DFT results

MoNi2Pt6 (space group C2/m)
functional: DFT-r2SCAN
average interband ε₂ between 800 and 2500 nm: 94

Ba2ZnIn2 (space group C2/m)
functional: DFT-r2SCAN
average interband ε₂ between 800 and 2500 nm: 26

HfTiPd4Al2 (space group P-6m2)
functional: DFT-r2SCAN
average interband ε₂ between 800 and 2500 nm: 22

Sc2NiGe (space group P21/m)
functional: DFT-r2SCAN
average interband ε₂ between 800 and 2500 nm: 33

La4Sb2PSe (space group P2/m)
functional: r2SCAN+rVV10
average interband ε₂ between 800 and 2500 nm: 1.8

Ti8Ga4CN3 (space group P-3m1)
functional: DFT-r2SCAN
average interband ε₂ between 800 and 2500 nm: 30

Ca2Pt2Au (space group C2/c)
functional: DFT-r2SCAN
average interband ε₂ between 800 and 2500 nm: 27

Ti3CS3 (space group P21/m)
functional: DFT-r2SCAN
average interband ε₂ between 800 and 2500 nm: 15

CaLa2Mg3 (space group P4/mmm)
functional: DFT-r2SCAN
average interband ε₂ between 800 and 2500 nm: 38

Sc6In2CO (space group Fm-3m)
functional: DFT-r2SCAN
average interband ε₂ between 800 and 2500 nm: 9.0

Mg6Ga5N (space group R-3c)
functional: DFT-r2SCAN
average interband ε₂ between 800 and 2500 nm: 30

Sc2RhGa2 (space group P4/mbm)
functional: DFT-r2SCAN
average interband ε₂ between 800 and 2500 nm: 32

ZrZnGe2 (space group P4/nmm)
functional: DFT-r2SCAN
average interband ε₂ between 800 and 2500 nm: 38

Mn2CuAl (space group P4mm)
functional: DFT-r2SCAN
average interband ε₂ between 800 and 2500 nm: 40

Pt12CuZn3 (space group P4/mmm)
functional: DFT-r2SCAN
average interband ε₂ between 800 and 2500 nm: 49

MnRhCu2 (space group P4/mmm)
functional: DFT-r2SCAN
average interband ε₂ between 800 and 2500 nm: 35

Y2TiPt9 (space group P4/mmm)
functional: DFT-r2SCAN
average interband ε₂ between 800 and 2500 nm: 23

Co2GaGe (space group P4/mmm)
functional: DFT-r2SCAN
average interband ε₂ between 800 and 2500 nm: 17

YCo2RuC (space group P4/mmm)
functional: DFT-r2SCAN
average interband ε₂ between 800 and 2500 nm: 25

CuGa2Te4 (space group P-42m)
functional: r2SCAN+rVV10
average interband ε₂ between 800 and 2500 nm: 3.8

Sc5NbZn4 (space group P4/mmm)
functional: DFT-r2SCAN
average interband ε₂ between 800 and 2500 nm: 21

TiNiAs (space group Pnma)
functional: DFT-r2SCAN
average interband ε₂ between 800 and 2500 nm: 28

LaRhSb (space group P63/mmc)
functional: r2SCAN+rVV10
average interband ε₂ between 800 and 2500 nm: 24

LaRu2SiP (space group I4mm)
functional: DFT-r2SCAN
average interband ε₂ between 800 and 2500 nm: 18

YCuAs2 (space group P4/nmm)
functional: DFT-r2SCAN
average interband ε₂ between 800 and 2500 nm: 15

Pt2ZnSi2 (space group C2/m)
functional: DFT-r2SCAN
average interband ε₂ between 800 and 2500 nm: 11

Pd12CuIn3 (space group P4/mmm)
functional: DFT-r2SCAN
average interband ε₂ between 800 and 2500 nm: 49

body-centered cubic mercury
functional: DFT-r2SCAN
average interband ε₂ between 800 and 2500 nm: 1.3

ScHfPd4Si2 (space group Amm2)
functional: DFT-r2SCAN
average interband ε₂ between 800 and 2500 nm: 25

TiCo3Ga2 (space group P4/mmm)
functional: DFT-r2SCAN
average interband ε₂ between 800 and 2500 nm: 20

RuPt3 (space group P4/mmm)
functional: DFT-r2SCAN
average interband ε₂ between 800 and 2500 nm: 96

La2IrSn3 (space group Cm)
functional: DFT-r2SCAN
average interband ε₂ between 800 and 2500 nm: 35